DFT results

outward diffusion of F at the Si-terminated PtSi(011) surface, axes b < a < c, the most weakly bound atom of an adsorbed layer of 5.1 F atoms/nm² (4 per cell), with the others left on the surface, from its most stable site up to 2.37 Å deep to that on the surface by BEEF-vdW on rescaled rev-vdW-DF2 geometries (remark: not checked against measurements; the saddle leads to a state with a displaced host atom) → effective barrier for the overall process, ZPE not included 1.20 eV
bare monoclinic WO3(001), etch step *W + *OH + HBr(g) → *W-Br + H2O(g) (HBr turning OH into H2O; once the site has reacted with 1 HBr), 1.08 nm² cell by rev-vdW-DF2//r2SCAN+rVV10 (remark: not checked against measurements; a better way to the gas may need less; a higher saddle may lie on the way; no saddle was found) → overall barrier including desorption (largest rise from any state to a later one) 1.02 eV
α-phase Al2O3(0001) surface after hydroxylation, with an areal density of bridging OH of 15.3 nm⁻², reaction O-H* + MnCp2 → O-Mn(C5H5)* + CpH (first ligand exchange), surface cell area 1.37 nm² by RPBE//r2SCAN+rVV10 (remark: r2SCAN+rVV10 missed its lab check on barriers; a higher saddle may lie on the way; a spin crossing wasn't calculated; the path ends above the lowest product, and the step's own rise may be far lower; the saddle covers only a later part of the step) → overall energy barrier including desorption (largest rise from any state to a later one) 1.82 eV
outward boron transport at the (100)-oriented tungsten surface, 1.2 B atoms/nm², from the most stable subsurface site within 2.15 Å of the surface to the most stable surface site by BEEF-vdW on rescaled rev-vdW-DF2 geometries (remark: not checked against measurements; a host atom moved far off its site; the saddle leads to a state with a displaced host atom) → effective barrier for the overall process, ZPE not included 0.78 eV
outward oxygen transport at the (10-10)-oriented ruthenium surface, weakest-bound of 10 O adatoms per supercell (14.4 atoms/nm²), from its preferred site 2.15 to 4.3 Å below the surface to its preferred subsurface site in the top 2.15 Å, others still adsorbed by BEEF-vdW on rescaled rev-vdW-DF2 geometries (remark: not checked against measurements) → effective barrier for the overall process, ZPE not included 1.22 eV
Ge(111), with one H on each top Ge atom, etch step (*Ge)SiH3 + H(g) → *Ge• + SiH4(g) (H• breaking the last Si-Ge back bond, from the Si side), 1.25 nm² cell by rev-vdW-DF2//r2SCAN+rVV10 (remark: r2SCAN+rVV10 missed its lab check on barriers; no saddle was found; semilocal DFT tends to lower or remove radicals' barriers) → overall barrier including desorption (largest rise from any state to a later one) 0.18 eV
outward hydrogen transport at the (110)-oriented molybdenum surface, adsorbate density 10.7 H nm⁻² (6/cell), subsurface-to-surface path of the weakest-bound atom between its lowest-energy sites, initial depth up to 2.15 Å, remaining adsorbates on the surface by RPBE on rescaled rev-vdW-DF2 geometries (remark: not checked against measurements; the saddle leads to a state with another adatom moved) → effective barrier for the overall process, ZPE not included 0.02 eV
inward F diffusion step at the Ti5Si3(0001) surface terminated by Si and Ti, initial state: most stable surface site, final state: most stable subsurface site down to 2.15 Å, moving atom: the most weakly adsorbed of 2 F per cell (4.2 nm⁻²), others remain adsorbed by RPBE on rescaled rev-vdW-DF2 geometries (remark: not checked against measurements; the saddle leads to a state with another adatom moved) → effective barrier for the overall process, ZPE not included 1.66 eV
amorphous SiO2 with 4.1 OH per nm², reaction O-H* + O-Pd(hfac)* → (O)2Pd* + Hhfac (later ligand exchange; following O-H* + Pd(hfac)2 → O-Pd(hfac)* + Hhfac; the grafted Pd is bonded to one O and one OH of the surface), 1.45 nm² cell by rev-vdW-DF2//r2SCAN+rVV10 (remark: r2SCAN+rVV10 missed its lab check on barriers; may be largely strain; one patch of a glass that a learned potential made; the path ends above the lowest product, and the step's own rise may be far lower) → overall energy barrier including desorption (largest rise from any state to a subsequent one) 3.27 eV
sulfur ingress at the (111) face of palladium, S coverage 1.7 atoms/nm², from the most stable surface site to the most stable subsurface site up to 2.15 Å deep by r2SCAN+rVV10 on rescaled rev-vdW-DF2 geometries (remark: not checked against measurements) → effective barrier for the overall process, ZPE not included 1.71 eV
inward hopping of H at the Al termination of NiAl(100), 1.5 H nm⁻², initial state: lowest-energy site ≤ 2.15 Å deep, final state: lowest-energy site 2.15–4.3 Å deep by rev-vdW-DF2 (remark: not checked against measurements) → effective barrier for the overall process, ZPE not included 0.42 eV, zero-point energy (ZPE) contribution to the activation barrier -0.02 eV, pre-exp. factor (300 °C) 9.2e+12 s⁻¹
outward diffusion of F at the Si-terminated NiSi2(111) surface, the most weakly bound atom of an adsorbed layer of 5.9 F atoms/nm² (3 per cell), with the others left on the surface, from its most stable site up to 2.58 Å deep to that on the surface by RPBE on rescaled rev-vdW-DF2 geometries (remark: not checked against measurements; a whole plane shifted sideways, so it may depend on the slab's size; the saddle leads to a state with another adatom moved) → effective barrier for the overall process, ZPE not included 0.87 eV